First-principles data

crystal; symmetry; case; theory; remark; result
cubic boron monoarsenide; F-43m; arsenic on the boron site; r2SCAN with HSE06 band edges; further charges may be stable; "(+2/+1) thermodynamic transition level above the valence band edge 0.74 eV; (+2/+1) thermodynamic transition level below the conduction band edge 1.09 eV; (+1/0) thermodynamic transition level above the valence band edge 1.25 eV; (+1/0) thermodynamic transition level below the conduction band edge 0.58 eV"
monoclinic Ca₃Al₂As₄; C2/c; aluminum self-interstitial; HSE; -; "(+3/+2) thermodynamic transition level above the valence band edge 0.72 eV; (+3/+2) thermodynamic transition level below the conduction band edge 1.01 eV; (+2/+1) thermodynamic transition level above the valence band edge 0.90 eV; (+2/+1) thermodynamic transition level below the conduction band edge 0.83 eV; (+1/0) thermodynamic transition level above the valence band edge 1.24 eV; (+1/0) thermodynamic transition level below the conduction band edge 0.49 eV"
monoclinic InNb₃O₉ (001) surface; P2₁; outermost layer 2 O, subsurface In, O and O; r²SCAN; -; change in distance of the outermost O atoms from the slab midplane on relaxation -0.16 angstrom
Ca2Ti7O16; R-3; Ca migration by the vacancy mechanism, charge: 2, path: the easiest; HSE06 on a learned potential's paths; -; diffusion barrier 1.18 eV
triclinic disilver dimolybdate; -; chlorine substitutional on oxygen, Wyckoff position 2i (0.17, 0.05, 0.67), chemical potentials set by the decomposition products; r2SCAN with HSE06 band edges; -; "formation energy at the VBM for charge state +1 -0.07 eV; formation energy at the VBM for charge state 0 2.13 eV; formation energy at the VBM for charge state -1 5.88 eV"
trigonal BaGa₂H₂ (0001) surface; P-3m1; outermost layer half a layer of Ba, subsurface H; r²SCAN; -; mean in-plane tensile surface stress 0.1 N/m
cubic Ba₂AgSb; Fm-3m; vacancy on the antimony sublattice; HSE; -; "(+1/0) thermodynamic transition level above the valence band edge 0.48 eV; (+1/0) thermodynamic transition level below the conduction band edge 0.00 eV"
Au4Al; P213; (110) surface, ending in Au over Au, Au, Au and AuAl; r²SCAN; -; mean in-plane tensile surface stress 0.8 N/m
orthorhombic Zr₃O₃N₂; Cmcm; dysprosium substitutional on zirconium, 4c (0, 0.19, 0.25); HSE; "further charges may be stable; 4f levels left out"; "(0/−1) thermodynamic transition level above the valence band edge 0.41 eV; (0/−1) thermodynamic transition level below the conduction band edge 3.67 eV"
trigonal SrAl₂Ge₂ (0001) surface; P-3m1; outermost layer Al, subsurface Ge; r²SCAN; -; surface energy γ 0.85 J m-2
triclinic Sr₂P₄O₁₂·6H₂O (100) surface; P-1; outermost layer Sr, subsurface O, from the bulk band edges; HSE; -; EA 0.57 eV
rhombohedral ordered Mg₀.₅Cd₀.₅O (01-12) surface; R-3m; outermost layer O, subsurface MgCd, from the bulk band edges; HSE; -; EA 5.51 eV
V2O5; Pnma; Nb on V's site, site 4c at 0.37 0.25 0.02; HSE; -; "(+2/0) thermodynamic transition level above the valence band edge 1.26 eV; (+2/0) thermodynamic transition level below the conduction band edge 2.30 eV"
tetragonal Sc₂MgGa₂ (201) surface; P4/mbm; outermost layer Ga, subsurface Sc; r²SCAN; -; change in distance of the outermost Ga atoms from the slab midplane on relaxation 0.03 angstrom
tetragonal ordered Ba₀.₂₅Sr₀.₇₅S (001) surface; P4/mmm; outermost layer BaS, subsurface SrS, from the bulk band edges; r2SCAN+rVV10; -; EA 1.55 eV
tetragonal dibarium magnesium disilicate (Ba₂MgSi₂O₇); P-42₁m; silicon on the magnesium site; r2SCAN with HSE06 band edges; further charges may be stable; "(+2/0) thermodynamic transition level above the valence band edge 4.71 eV; (+2/0) thermodynamic transition level below the conduction band edge 1.56 eV"